Simulation summary

rev-vdW-DF2 predicts that SiFN(CH3)2 adsorbed on Ni/Si-terminated NiSi(010) (axes b < a < c) has a total net Bader charge summed over the adsorbate atoms of -0.23 e, a work function shift on adsorption at 1 adsorbate per 1.16 nm² of -0.52 eV and a highest harmonic wavenumber of the adsorbate of 3025 cm^-1.

TASK on r²SCAN geometries predicts that α-Ga₂O₃ (R-3c) with 1.04 at.% of the O sublattice occupied by F (6.5×10^20 cm^-3) (periodic array of neutral dopants, at the undoped r2SCAN lattice, no spin-orbit coupling) (remark: the same calculation in HSE06 missed its lab check) has a calculated change in the gap between the host-like VBM and CBM on doping of -0.044 eV.

r²SCAN+rVV10 gives the etch step *OH + *OH → *O + H2O(g) (H2O forming from OH and a neighbouring OH; once the site has reacted with 2 HCl) on bixbyite-structured In₂O₃ (111) surface without adsorbates (1.78 nm² cell) (remark: charges from the smooth valence density) a transition-state Bader charge q of the reacting hydrogen atom of 0.65 e.

HSE06-D3(BJ) predicts that the band of the Al-N stretch of NH2 bonded to Al (the higher in wavenumber of 2 such; one mode per cell) at the reacting site before the step N-H* + HfCl4 → N-HfCl3* + HCl on AlN(10-10) fully covered with Al–NH₂ and N–H groups (one adsorbate per top-layer Al or N) (0.9 nm² cell) (remark: less sure, as it couples to atoms that were held) has a harmonic frequency ω of 767 cm^-1.

RPBE on rescaled r²SCAN geometries predicts that a free-standing (100) nanofilm (thickness 0.88 nm) of TaN [Fm-3m] (4 atomic layers, 300 K, current along [001]) (remark: not checked against measurements) has a ballistic conductance per width G/W at -0.2 eV relative to the Fermi level of 14.1 G₀/nm, a ballistic conductance per width G/W at -0.1 eV relative to the Fermi level of 14.3 G₀/nm, a ballistic conductance per width G/W at +0.1 eV relative to the Fermi level of 14.7 G₀/nm and a ballistic conductance per width G/W at +0.2 eV relative to the Fermi level of 15.0 G₀/nm.

DFT (r2SCAN) predicts that Zn-substituted polar orthorhombic Hf₀.₅Zr₀.₅O₂ with Zn on 3.12% of cation sites and 1.56% of the O sites vacant to compensate it ((111) film at -2% biaxial strain, one quasi-random Zr16Hf15ZnO63 cell, uniform polarization reversal with oxygen crossing the cation planes, through Pbcm) (remark: not checked against measurements) has a ferroelectric switching barrier of 140.1 meV per formula unit, an energy of the switched state relative to the initial state, with the dopant sites unchanged of 1.8 meV per formula unit and a spontaneous polarisation along c, taken as half the switched charge of 66.0 μC/cm2.

r²SCAN+rVV10 gives an O atom (bonded to 3 Ta of the surface) of adsorbed atomic O on bare Ta(110) surface (coverage 0.81 per nm²) a shortest O(adsorbate)–Ta(surface) bond length of 2.03 Å, a longest O–Ta(surf) bond length of 2.07 Å and a vertical distance above the highest heavy atom of the adsorbate-free surface of 1.1 Å.

harmonic transition-state theory on optB88-vdW//rev-vdW-DF2 gives the reaction Si₃H₈* + I* → SiH₃SiH₂SiH₂* + HI* on Mo/Si-terminated tetragonal MoSi₂(110) (remark: the same calculation in rev-vdW-DF2 missed its lab check on barriers; a bond is so stretched that an adsorbate may be little more than its pieces) a log10 of the reverse rate constant in s⁻¹ at 300 °C, per site at unit coverages of 12.8.

DD-PBE0 on HSE06 geometries gives W_Ti in tetragonal SrTiO₃ [I4/mcm] (charge +1, spin 1/2, about C1 symmetry, nucleus: Ti with 6 O at 1.88 to 2.03 Å, 3.95 Å from the atom with the most spin) (remark: hardly checked against measurements for such a metal; much of the isotropic part may be the PAW potential's error; some of the distortion may be the host's own; the orbital term is left out, and may be large) an isotropic HFCC of titanium-47 of 3.51 MHz.

PBEsol on r²SCAN geometries gives an extra Sn atom in hydrogenated amorphous silicon carbide (SiC:H) with 42% H (mean over cells' lowest sites) (remark: not checked against measurements; the glass is a bond-switching model) a trap level Et − Ev (2+/+) of 0.01 eV and a trap level Et − Ev (+/0) of 0.12 eV.

LC-ωPBE-D3(BJ)/SMD//B3LYP-D4 gives Nb-N scission by HF₂⁻ at an oxidized Nb nitride surface (aqueous, cluster model NbO(OH)₂-NHNbO(OH)₂) (3 further explicit waters, etchant at 1 mol/L, a path on which the metal first binds the new group) (remark: this method missed its lab check; includes the metal's uptake of water; the metal may hold too few waters; forms with a further bridge, which can be much lower, were left out) a relative Gibbs energy of the pre-reactive complex (25 °C, separated reactants as zero) of -80.7 kJ mol⁻¹, a ΔG of TS1 for Nb-F bond formation at 25 °C with respect to the separate reactants of -62.1 kJ mol⁻¹, a relative Gibbs energy ΔG of INT2 (bond uncleaved, incoming non-water group bound to the metal, 25 °C, separated reactants as zero) of -133.1 kJ mol⁻¹ and a ΔG of the product complex vs. separated reactants (25 °C) of -181.7 kJ mol⁻¹.

r²SCAN+rVV10 predicts that the band of the C-H stretch of CH bonded to two C and N (2 modes per cell) at the reacting site after the step SiH3(NiPr2) → SiH3* + NiPr2* on pristine Ru(0001) (1.0 nm² cell) (remark: such values missed their lab check in r2SCAN+rVV10; the product may have lower forms) has an intensity-weighted band centre (harmonic) of 2691 cm^-1, a fundamental frequency in the Morse oscillator model of 2511 cm^-1 and a harmonic freq. (deuterated, H → D) of 1977 cm^-1.